r²SCAN+rVV10 run on 2H-plumbous iodide (P-3m1) finished: rms displacement at 298 K (Pb, c) = 0.206 Å, rms displacement at 298 K (Pb, perpendicular to c) = 0.162 Å, rms displacement at 298 K (I, c) = 0.172 Å, rms displacement at 298 K (I, perpendicular to c) = 0.179 Å
DFT-r2SCAN run on CuCrS2 (copper chromium disulfide) (R3m) finished: rms displacement at 298 K (Cu, c) = 0.079 Å, rms displacement at 298 K (Cu, perpendicular to c) = 0.148 Å, rms displacement at 298 K (Cr, c) = 0.073 Å, rms displacement at 298 K (Cr, perpendicular to c) = 0.074 Å, rms displacement at 298 K (S, c) = 0.078 Å, rms displacement at 298 K (S, perpendicular to c) = 0.078 Å
DFT-r2SCAN run on orthorhombic beryllium silicon nitride finished: rms displacement at 298 K (N, a) = 0.054 Å, rms displacement at 298 K (N, b) = 0.053 Å, rms displacement at 298 K (N, c) = 0.053 Å
r²SCAN+U run on ClMn2O4P (Pna2_1) finished: rms displacement at 298 K (O, a) = 0.111 Å, rms displacement at 298 K (O, b) = 0.116 Å, rms displacement at 298 K (O, c) = 0.095 Å, rms displacement at 298 K (Cl, a) = 0.114 Å, rms displacement at 298 K (Cl, b) = 0.113 Å, rms displacement at 298 K (Cl, c) = 0.149 Å
r²SCAN+rVV10 run on H4NaO8PS (P2_1) finished: rms displacement at 298 K (O, a) = 0.137 Å, rms displacement at 298 K (O, b) = 0.147 Å, rms displacement at 298 K (O, c) = 0.154 Å
DFT-r2SCAN run on CaS4Tm2 (Pnma) finished: rms displacement at 298 K (Ca, a) = 0.095 Å, rms displacement at 298 K (Ca, b) = 0.089 Å, rms displacement at 298 K (Ca, c) = 0.105 Å, rms displacement at 298 K (Tm, a) = 0.081 Å, rms displacement at 298 K (Tm, b) = 0.075 Å, rms displacement at 298 K (Tm, c) = 0.092 Å
r²SCAN+rVV10 run on Ba6SeTe5 (C2/m) finished: rms displacement at 298 K (Se, a) = 0.118 Å, rms displacement at 298 K (Se, b) = 0.118 Å, rms displacement at 298 K (Se, c) = 0.118 Å
DFT-r2SCAN run on GeO6SbSc (P4_2nm) finished: rms displacement at 298 K (O, c) = 0.062 Å, rms displacement at 298 K (O, perpendicular to c) = 0.074 Å
DFT-r2SCAN run on ZrGeO4 (zirconium orthogermanate) (I4_1/amd) finished: rms displacement at 298 K (Zr, c) = 0.054 Å, rms displacement at 298 K (Zr, perpendicular to c) = 0.056 Å, rms displacement at 298 K (Ge, c) = 0.047 Å, rms displacement at 298 K (Ge, perpendicular to c) = 0.061 Å, rms displacement at 298 K (O, c) = 0.068 Å, rms displacement at 298 K (O, perpendicular to c) = 0.087 Å
DFT-r2SCAN run on Li2W2O7 (lithium ditungstate) (P-1) finished: rms displacement at 298 K (Li, a) = 0.127 Å, rms displacement at 298 K (Li, b) = 0.113 Å, rms displacement at 298 K (Li, c) = 0.141 Å, rms displacement at 298 K (W, a) = 0.075 Å, rms displacement at 298 K (W, b) = 0.081 Å, rms displacement at 298 K (W, c) = 0.092 Å
r²SCAN+U run on FeO7P2Sr (P2_1/c) finished: rms displacement at 298 K (P, a) = 0.073 Å, rms displacement at 298 K (P, b) = 0.073 Å, rms displacement at 298 K (P, c) = 0.076 Å, rms displacement at 298 K (O, a) = 0.097 Å, rms displacement at 298 K (O, b) = 0.096 Å, rms displacement at 298 K (O, c) = 0.101 Å
r²SCAN+U run on Gd2Mo2O7 (I41/a) finished: rms displacement at 298 K (Gd, c) = 0.083 Å, rms displacement at 298 K (Gd, perpendicular to c) = 0.082 Å, rms displacement at 298 K (Mo, c) = 0.054 Å, rms displacement at 298 K (Mo, perpendicular to c) = 0.055 Å, rms displacement at 298 K (O, c) = 0.078 Å, rms displacement at 298 K (O, perpendicular to c) = 0.078 Å
DFT-r2SCAN run on Bi2ClO4Tb (P4/mmm) finished: rms displacement at 298 K (Tb, c) = 0.087 Å, rms displacement at 298 K (Tb, perpendicular to c) = 0.069 Å, rms displacement at 298 K (Bi, c) = 0.077 Å, rms displacement at 298 K (Bi, perpendicular to c) = 0.074 Å, rms displacement at 298 K (O, c) = 0.094 Å, rms displacement at 298 K (O, perpendicular to c) = 0.078 Å
DFT-r2SCAN run on H6K2MgRu (P-3m1) finished: rms displacement at 298 K (H, c) = 0.164 Å, rms displacement at 298 K (H, perpendicular to c) = 0.192 Å
DFT-r2SCAN run on Be2K2Na4O5 (P4_2/mnm) finished: rms displacement at 298 K (K, c) = 0.150 Å, rms displacement at 298 K (K, perpendicular to c) = 0.109 Å, rms displacement at 298 K (Na, c) = 0.106 Å, rms displacement at 298 K (Na, perpendicular to c) = 0.112 Å, rms displacement at 298 K (Be, c) = 0.092 Å, rms displacement at 298 K (Be, perpendicular to c) = 0.088 Å
DFT-r2SCAN run on SrAlH5 (Pbcm) finished: rms displacement at 298 K (H, a) = 0.164 Å, rms displacement at 298 K (H, b) = 0.156 Å, rms displacement at 298 K (H, c) = 0.165 Å
DFT-r2SCAN run on Cl4La3O4Sb (Pmm2) finished: rms displacement at 298 K (O, a) = 0.080 Å, rms displacement at 298 K (O, b) = 0.081 Å, rms displacement at 298 K (O, c) = 0.100 Å, rms displacement at 298 K (Cl, a) = 0.107 Å, rms displacement at 298 K (Cl, b) = 0.105 Å, rms displacement at 298 K (Cl, c) = 0.106 Å
DFT-r2SCAN run on MgBeO2 (Pna21) finished: rms displacement at 298 K (O, a) = 0.071 Å, rms displacement at 298 K (O, b) = 0.068 Å, rms displacement at 298 K (O, c) = 0.071 Å
r²SCAN+U run on CaF6MgNi (P-31c) finished: rms displacement at 298 K (F, c) = 0.112 Å, rms displacement at 298 K (F, perpendicular to c) = 0.103 Å
r²SCAN+rVV10 run on ordered CdTe0.5S0.5 (I-42d) finished: rms displacement at 298 K (Cd, c) = 0.145 Å, rms displacement at 298 K (Cd, perpendicular to c) = 0.146 Å, rms displacement at 298 K (Te, c) = 0.132 Å, rms displacement at 298 K (Te, perpendicular to c) = 0.128 Å, rms displacement at 298 K (S, c) = 0.121 Å, rms displacement at 298 K (S, perpendicular to c) = 0.126 Å
DFT-r2SCAN run on F5HgRb (C2/m) finished: rms displacement at 298 K (Rb, a) = 0.173 Å, rms displacement at 298 K (Rb, b) = 0.165 Å, rms displacement at 298 K (Rb, c) = 0.167 Å, rms displacement at 298 K (Hg, a) = 0.143 Å, rms displacement at 298 K (Hg, b) = 0.133 Å, rms displacement at 298 K (Hg, c) = 0.139 Å
r²SCAN+U run on Mo3O8Zn2 (P6_3mc) finished: rms displacement at 298 K (Zn, c) = 0.068 Å, rms displacement at 298 K (Zn, perpendicular to c) = 0.076 Å, rms displacement at 298 K (Mo, c) = 0.059 Å, rms displacement at 298 K (Mo, perpendicular to c) = 0.053 Å, rms displacement at 298 K (O, c) = 0.073 Å, rms displacement at 298 K (O, perpendicular to c) = 0.070 Å
DFT-r2SCAN run on CN2O2V2 (P-3m1) finished: rms displacement at 298 K (V, c) = 0.060 Å, rms displacement at 298 K (V, perpendicular to c) = 0.065 Å, rms displacement at 298 K (C, c) = 0.064 Å, rms displacement at 298 K (C, perpendicular to c) = 0.084 Å, rms displacement at 298 K (O, c) = 0.067 Å, rms displacement at 298 K (O, perpendicular to c) = 0.071 Å
r²SCAN+U run on CuNi2O8P2 (P2_1/c) finished: rms displacement at 298 K (Cu, a) = 0.068 Å, rms displacement at 298 K (Cu, b) = 0.076 Å, rms displacement at 298 K (Cu, c) = 0.096 Å, rms displacement at 298 K (Ni, a) = 0.085 Å, rms displacement at 298 K (Ni, b) = 0.067 Å, rms displacement at 298 K (Ni, c) = 0.076 Å